{"compound": "am-SiO2 with a surface OH concentration of 4.1 per nm²", "system": "V atom (in C3H7O2V; bonded to 2 O, and to 2 O of the surface) of the adsorbed product of the step O-H* + O-VO(OiPr)2* → (O)2VO(OiPr)* + iPrOH (earlier: VO(OiPr)3 binds at O-H and loses OiPr as iPrOH), surface coverage 0.69 nm⁻²", "method": "r2SCAN on r2SCAN+rVV10 geometries", "remark": "one small patch, and a learned potential made the glass; the surface is metastable, as it has a lower form; the product may have lower forms", "Bader charge of V (ground state) [e]": 2.20}